{"formula": "lanthanum rhodium aluminum germanide La₂RhAl₄Ge₂", "sg": "I4/mmm", "xc": "r2SCAN+SOC", "computed band gap [eV]": 0.00}
{"formula": "calcium zinc oxide Ca₄ZnO₅", "sg": "I4", "case": "(110) face, slab thickness = 10.4 Å", "xc": "PBEsol", "computed band gap [eV]": 2.37}
{"formula": "AlIn₃N₃P (010)", "sg": "Cm", "case": "slab thickness = 10.7 Å", "xc": "HSE06", "computed band gap [eV]": 0.87}
{"formula": "Zn₃MgSSe₃", "sg": "P3m1", "xc": "v2-sregTM", "computed band gap [eV]": 1.91}
{"formula": "Ti2WCu4Al", "sg": "P21/m", "case": "(001) surface, 11.3 Å film", "xc": "HSE06", "computed band gap [eV]": 0.00}
{"formula": "AcSCl", "sg": "F-43m", "xc": "PBEsol", "computed band gap [eV]": 3.59}
{"formula": "radium bismuth oxide RaBi₂O₆", "sg": "C2/m", "xc": "OFR2", "computed band gap [eV]": 1.37}
{"formula": "Hg₂K₂AsSb", "sg": "P3m1", "xc": "HSE06", "computed band gap [eV]": 0.00}
{"formula": "La2AuGe", "sg": "P4/mmm", "case": "(110) surface, 10.3 Å film", "xc": "HSE06", "computed band gap [eV]": 0.00}
{"formula": "AlCaAsO", "sg": "P6₃mc", "xc": "HSE06", "computed band gap [eV]": 2.85}
{"formula": "Zr2Sn", "sg": "I4/mmm", "case": "(110) surface, 13.1 Å film", "xc": "PBEsol", "computed band gap [eV]": 0.00}
{"formula": "Sc-Hf-Au compound ScHfAu₄", "sg": "P4/mmm", "xc": "HSE06", "computed band gap [eV]": 0.00}
{"formula": "barium bismuth iodide Ba₄BiI₅", "sg": "Immm", "case": "(100) face, slab thickness = 5.2 Å", "xc": "HSE06", "computed band gap [eV]": 2.02}
{"formula": "ZnVO3", "sg": "P-1", "case": "(001) surface, 15.0 Å film", "xc": "HSE06", "computed band gap [eV]": 2.98}
{"formula": "strontium zinc antimonide Sr₂ZnSb₂", "sg": "Ibam", "xc": "HSE06", "computed band gap [eV]": 0.44}
{"formula": "thallium zinc tin sulfide Tl₂ZnSnS₄", "sg": "C2", "xc": "DD-RSH-CAM", "computed band gap [eV]": 2.96}
{"formula": "yttrium hypocarbide electride (11-20)", "case": "slab thickness = 7.1 Å", "xc": "SG4", "computed band gap [eV]": 0.00, "expt.": "bulk Y2C (R-3m): band gap = 0 eV (metallic, no gap)"}
{"formula": "NbPt2Pd6", "sg": "C2/m", "case": "(001) surface, 5.9 Å film", "xc": "r2SCAN+D3(BJ)", "computed band gap [eV]": 0.00}
{"formula": "YSiO (11-20)", "sg": "R-3m", "case": "slab thickness = 9.4 Å", "xc": "HSE06", "computed band gap [eV]": 0.00}
{"formula": "Pt-Pd-Cu compound Pt₅PdCu₆", "sg": "P2/m", "xc": "PBEsol", "computed band gap [eV]": 0.00}
{"formula": "Zr-Al compound Zr₄Al", "sg": "I4/m", "xc": "PBEsol", "computed band gap [eV]": 0.00}
{"formula": "Sn2HgS3", "sg": "I4/mmm", "case": "(001) surface, 17.7 Å film", "xc": "HSE06", "computed band gap [eV]": 0.00}
{"formula": "Ru-Ir-Co compound Ru₃Ir₃Co", "sg": "R3m", "case": "(11-20) face, slab thickness = 6.7 Å", "xc": "PBEsol", "computed band gap [eV]": 0.00}
{"formula": "strontium calcium phosphide Sr₂CaP₄", "sg": "Fdd2", "case": "(010) face, slab thickness = 4.3 Å", "xc": "HSE06", "computed band gap [eV]": 2.07}